When Mg5Pt4Zn4 (I4/m) is calculated with r²SCAN, the worst-axis resistivity scaling figure of merit ρ0 × λ is 19.6 ×10⁻¹⁶ Ω m².